Simulation summary

## SiH2Cl(ads) on Cu(111)
r2SCAN+rVV10//rev-vdW-DF2 results
remark: the same calculation in rev-vdW-DF2 missed its lab check
formation energy (against SiH4(g), HCl(g) and H2(g)): -1.70 eV

## ferroelectric Pca2_1 Hf0.5Zr0.5O2(001) film sandwiched between Ti-terminated TiN(111) electrodes under short-circuit conditions, 6 cation layers, ordered alloy, rock-salt TiN strained to match the film, abrupt interfaces, single domain, polarization referenced to cubic fluorite
PBEsol on r2SCAN+rVV10 geometries results
remark: not checked against measurements; the film is so thin that its interfaces distort its middle; the film became distorted at an interface
out-of-plane electric field in the film (negative if it opposes the polarization): -2.5 MV/cm

## the second transition state in the aqueous cleavage of the Si-N bond of Si(NH2)2(OH)-NHSiH3 (a cluster model of silicon nitride) by H2F3⁻, 3 further explicit waters, etchant at 1 mol/L, associative path; at this point: 2 H transfers
ωB97M-V/SMD//B3LYP-D4 results
Si-N Wiberg bond order (bond to the leaving group): 0.76
intrinsic atomic orbital charge on the central Si: 1.82 e
intrinsic atomic orbital charge on the leaving N: -1.19 e

## P6_3mc ZnO, (0001) thin film under -1% biaxial strain
DFT-LDA results
remark: not checked against measurements
static permittivity perpendicular to c (at fixed strain): 9.23
static permittivity along c (at fixed strain): 9.91

## Si(100)-2×1:H, with a single H on every dimer atom, reaction Si-H* + BuPO3H2 → Si-O2P(OH)Bu* + H2 (BuPO3H2 = butylphosphonic acid), lateral cell area: 1.18 nm²
optB88-vdW//r2SCAN+rVV10 results
remark: not checked against measurements
reaction energy (from the separated reactants to the adsorbed products): -1.27 eV
reaction energy (from the separated reactants to the separated products): -1.19 eV
desorption energy of the gaseous product: 0.08 eV

## a shorted capacitor of wurtzite Al0.67Sc0.33N (0001) between Mo(110) electrodes, 8 cation planes thick, ordered alloy with zigzag chains of the rarer cation, bcc Mo strained to fit the film, abrupt single-domain model, with 1 N added for each outermost cation at its top interface, polarized toward the top interface, at the interface that the polarization points away from
r2SCAN+rVV10 results
remark: not checked against measurements
areal density of contacts from the film's N to the electrode's Mo: 19.3 per nm²
shortest length of contacts from the film's N to the electrode's Mo: 2.06 Å
mean length of contacts from the film's N to the electrode's Mo: 2.32 Å
areal density of contacts from the film's Al to the electrode's Mo: 14.5 per nm²
shortest length of contacts from the film's Al to the electrode's Mo: 2.66 Å
mean length of contacts from the film's Al to the electrode's Mo: 2.96 Å

## gaseous W(CO)5
ωB97M-V//PBE0-D3(BJ) results
ground-state spin multiplicity: 1

## CH3C/RuSi(110) (CsCl-type, Ru/Si-terminated)
rev-vdW-DF2 results
shortest bond from adsorbate C to surface Si: 1.84 Å
shortest bond from adsorbate C to surface Ru: 2.09 Å
C-C bond length within the adsorbate: 1.50 Å
C-H bond length within the adsorbate: 1.10 Å

## amorphous InGaZnO4 of low density (5.24 g/cm³), 96 O atoms, defect-free, quenched sample 3
r2SCAN meta-GGA results
remark: not checked against measurements; a learned potential made the glass
mean initial-state O 1s binding-energy shift (of the 4 bonded to 1 In and 3 Zn, relative to the mean of all): 0.22 eV

## second intermediate in the aqueous cleavage of the Si-O bond of Si-OH at a corner of the cube Si8O12, whose other corners bear H (a cluster model of SiO2) by HF with H3O⁺, 3 further explicit waters, etchant at 1 mol/L, its parts already together, associative path; at this point: adduct
ωB97M-V/SMD//B3LYP-D4 results
Si-O Wiberg bond order (bond to the leaving group): 0.48
intrinsic atomic orbital charge on the central Si: 1.91 e
intrinsic atomic orbital charge on the leaving O: -0.69 e
Si-F Wiberg bond order (new bond): 0.40

## single gas-phase pair of neutral In and Os atoms, energies in the center-of-mass system, classical scattering by the repulsive branch of the lowest state identified
scalar-relativistic MP2 results
remark: not checked against measurements; less sure, as one determinant describes the pair poorly
momentum-transfer cross section (at 100 eV): 5.53 Å²
momentum-transfer cross section (at 300 eV): 3.61 Å²

## Yb-doped wurtzite AlN with Yb on 8.33% of cation sites, no applied stress, one SQS realization with cell contents Al44Yb4N48, uniformly poled (one domain)
HSE06 hybrid DFT results
remark: not checked against measurements
piezoelectric constant e33: 1.74 C/m²
piezoelectric constant e31: -0.66 C/m²
piezoelectric constant e15: -0.32 C/m²
piezoelectric constant e31,f of a clamped film: -1.29 C/m²

## reaction of the SiO2 model cluster Si(OH)2F-OSi(OH)3 with two molecules of HF in water that breaks the Si–O bond, 3 additional explicit water molecules, 1 M preassociated etchant, associative pathway
LC-ωPBE-D3(BJ)/SMD//B3LYP-D4 results
remark: this method missed its lab check
Gibbs energy of the reactant complex relative to the separated reactants (25 °C): 22.1 kJ/mol
Gibbs energy of the first transition state relative to the separated reactants (Si-F forms and H transfer, 25 °C): 44.4 kJ/mol
Gibbs energy of the first intermediate relative to the separated reactants (adduct, 25 °C): 24.2 kJ/mol
Gibbs energy of the second transition state relative to the separated reactants (H transfer, 25 °C): 42.3 kJ/mol
Gibbs energy of the second intermediate relative to the separated reactants (adduct, 25 °C): 42.3 kJ/mol
Gibbs energy of the product complex relative to the separated reactants (25 °C): 11.0 kJ/mol

## Al2O3 (amorphous, 7.2 surface F per nm²), Cl atom (bonded to Ta, and to Al of the surface; Cl-Ta 2.62 Å, Cl-surface Al 2.19 Å) of intact adsorbed TaCl5, 0.90 nm⁻² coverage
PBEsol ΔSCF on r2SCAN+rVV10 geometries results
remark: not checked against measurements; one small patch, and a learned potential made the glass; the surface is metastable, as it has a lower form; a bond of the surface opens
core-level Cl 2p3/2 binding-energy shift (relative to Cl bonded to Ta in gaseous TaCl5, 2.27 Å from its heavy neighbour): -0.26 eV

## bare Ir(111), reaction MoOCl4 → MoOCl3* + Cl*, 1.02 nm² cell
r2SCAN+rVV10 results
remark: not checked against measurements; other bonds change too
reaction energy (from the separated reactants to the adsorbed products): -3.64 eV

## amorphous indium gallium zinc oxide with an atomic ratio of In:Ga:Zn = 2:1:1, O atom (bonded to 3 In; 3.86 Å from the defect) at interstitial H (charge -1; as a hydroxyl; nearest metals Zn at 2.4 Å, Zn at 2.5 Å, In at 2.6 Å, In at 2.8 Å and In at 3.0 Å)
r2SCAN meta-GGA results
remark: such values missed their lab check; a learned potential made the glass; metals trap two of the electrons, and in HSE06 such forms are almost never as stable as charge +1
quadrupole coupling C_Q of ¹⁷O: 4.53 MHz
field-gradient asymmetry η: 0.41